Calculated properties

RbLiRuF6 (P312) was studied in SevenNet-0 (machine-learned potential), where its elastic constant C44 equals 11.75 GPa, its Poisson's ratio (Hill average) equals 0.325, its longitudinal speed of sound in a polycrystal equals 3.527 km/s, its transverse speed of sound in a polycrystal equals 1.795 km/s and its elastic Debye temperature equals 233.0 K.

Within SevenNet-0 (machine-learned potential), Fe5 Ga2 Si1 (I4/mmm, tetragonal) is found to have an elastic constant C44 of 94.15 GPa and a Poisson's ratio (Hill average) of 0.358.

AuCu2Zn (I4/mmm) was studied in PET-MAD-S 1.6 (machine-learned potential), where its elastic constant C44 equals 54.68 GPa, its Poisson's ratio (Hill average) equals 0.351, its longitudinal speed of sound in a polycrystal equals 3.919 km/s, its transverse speed of sound in a polycrystal equals 1.877 km/s and its elastic Debye temperature equals 263.4 K.

Ge1 Hf1 Ti1 (P-62m, hexagonal) was studied in PET-OMat-S (machine-learned potential), where its elastic constant C44 equals 91.11 GPa, its Poisson's ratio (Hill average) equals 0.272, its longitudinal speed of sound in a polycrystal equals 5.017 km/s, its transverse speed of sound in a polycrystal equals 2.810 km/s and its elastic Debye temperature equals 356.2 K.

YTi2Rh3 (P4/mmm) was studied in MACE-MPA-0 (machine-learned potential), where its elastic constant C44 equals 29.83 GPa, its Poisson's ratio (Hill average) equals 0.379, its longitudinal speed of sound in a polycrystal equals 4.795 km/s, its transverse speed of sound in a polycrystal equals 2.118 km/s and its elastic Debye temperature equals 277.7 K.

Within PET-OMAD-S (machine-learned potential), Al1 Au8 (I4/mmm, tetragonal) is found to have an elastic constant C44 of 27.69 GPa, a Poisson's ratio (Hill average) of 0.443, a longitudinal speed of sound in a polycrystal of 3.234 km/s, a transverse speed of sound in a polycrystal of 1.038 km/s and an elastic Debye temperature of 137.6 K.

Within SevenNet-0 (machine-learned potential), Y2Ni2Te (P-6m2) is found to have an elastic constant C44 of 31.28 GPa, a Poisson's ratio (Hill average) of 0.329, a longitudinal speed of sound in a polycrystal of 3.994 km/s, a transverse speed of sound in a polycrystal of 2.017 km/s and an elastic Debye temperature of 238.8 K.

Al1 Pt6 Zn8 (R-3, rhombohedral) was studied in PET-OMAD-S (machine-learned potential), where its elastic constant C44 equals 27.13 GPa, its Poisson's ratio (Hill average) equals 0.375, its longitudinal speed of sound in a polycrystal equals 4.004 km/s, its transverse speed of sound in a polycrystal equals 1.791 km/s and its elastic Debye temperature equals 239.7 K.